- La2Pd2Cu (space group C2/m): r²SCAN electron occupation of the 3d subshell per copper atom 9.7, normalized first moment of the occupied Cu 3d projected density of states about EF -3.03 eV
- Ta6CrRh (space group I4/mmm): r²SCAN electron occupation of the 5d subshell per tantalum atom 4.0, normalized first moment of the occupied Ta 5d projected density of states about EF -2.19 eV, electron occupation of the 3d subshell per chromium atom 5.3, normalized first moment of the occupied Cr 3d projected density of states about EF -1.35 eV, electron occupation of the 4d subshell per rhodium atom 8.1, normalized first moment of the occupied Rh 4d projected density of states about EF -3.81 eV
- C6H6OS4 (space group Cc): r2SCAN+rVV10 electron occupation of the 2p subshell per carbon atom 2.7, normalized first moment of the occupied C 2p projected density of states about the VBM -5.48 eV, electron occupation of the 1s subshell per hydrogen atom 0.7, normalized first moment of the occupied H 1s projected density of states about the VBM -5.56 eV, electron occupation of the 2p subshell per oxygen atom 4.5, normalized first moment of the occupied O 2p projected density of states about the VBM -4.49 eV
- Zr3Mn7Fe2 (space group R-3m): r²SCAN electron occupation of the 4d subshell per zirconium atom 3.2, normalized first moment of the occupied Zr 4d projected density of states about EF -1.90 eV, electron occupation of the 3d subshell per manganese atom 5.7, normalized first moment of the occupied Mn 3d projected density of states about EF -2.69 eV, electron occupation of the 3d subshell per iron atom 6.9, normalized first moment of the occupied Fe 3d projected density of states about EF -2.07 eV
- AgCuSb2Se4 (space group C2): r2SCAN+rVV10 electron occupation of the 4d subshell per silver atom 9.8, normalized first moment of the occupied Ag 4d projected density of states about EF -4.30 eV, electron occupation of the 3d subshell per copper atom 9.8, normalized first moment of the occupied Cu 3d projected density of states about EF -2.22 eV, electron occupation of the 5s subshell per antimony atom 1.9, normalized first moment of the occupied Sb 5s projected density of states about EF -9.14 eV
- barium fluoride BaF₃ (space group P2₁/m): r²SCAN electron occupation of the 5p subshell per barium atom 5.9, normalized first moment of the occupied Ba 5p projected density of states about the VBM -8.20 eV, electron occupation of the 2p subshell per fluorine atom 5.6, normalized first moment of the occupied F 2p projected density of states about the VBM -1.19 eV
- C₁₇H₁₄ClIO₂S (space group P1̄): r2SCAN+rVV10 electron occupation of the 2p subshell per carbon atom 2.8, normalized first moment of the occupied C 2p projected density of states about the VBM -5.04 eV, electron occupation of the 1s subshell per hydrogen atom 0.7, normalized first moment of the occupied H 1s projected density of states about the VBM -5.59 eV, electron occupation of the 2p subshell per oxygen atom 4.4, normalized first moment of the occupied O 2p projected density of states about the VBM -4.25 eV
- intermetallic TaRh₂Zn (space group Fm3̄m): r²SCAN electron occupation of the 5d subshell per tantalum atom 3.9, normalized first moment of the occupied Ta 5d projected density of states about EF -3.83 eV, electron occupation of the 4d subshell per rhodium atom 8.4, normalized first moment of the occupied Rh 4d projected density of states about EF -3.59 eV, electron occupation of the 3d subshell per zinc atom 10, normalized first moment of the occupied Zn 3d projected density of states about EF -7.75 eV
- intermetallic TiMnCu₄In₂ (space group P4/mmm): r²SCAN electron occupation of the 5s subshell per indium atom 1.3, normalized first moment of the occupied In 5s projected density of states about EF -6.78 eV, electron occupation of the 5p subshell per indium atom 3.0, normalized first moment of the occupied In 5p projected density of states about EF -3.45 eV
- intermetallic La₂ZrPd₉ (space group P4/mmm): r²SCAN electron occupation of the 4d subshell per palladium atom 9.3, normalized first moment of the occupied Pd 4d projected density of states about EF -2.99 eV
- intermetallic Zr₄NiCu (space group I422): r²SCAN electron occupation of the 4d subshell per zirconium atom 3.2, normalized first moment of the occupied Zr 4d projected density of states about EF -1.50 eV, electron occupation of the 3d subshell per nickel atom 8.8, normalized first moment of the occupied Ni 3d projected density of states about EF -2.27 eV, electron occupation of the 3d subshell per copper atom 9.6, normalized first moment of the occupied Cu 3d projected density of states about EF -3.86 eV
- Sr2Zn2As3 (space group C2/m): r²SCAN electron occupation of the 3d subshell per zinc atom 10, normalized first moment of the occupied Zn 3d projected density of states about the VBM -7.58 eV, electron occupation of the 4s subshell per arsenic atom 1.8, normalized first moment of the occupied As 4s projected density of states about the VBM -10.93 eV, electron occupation of the 4p subshell per arsenic atom 4.7, normalized first moment of the occupied As 4p projected density of states about the VBM -2.69 eV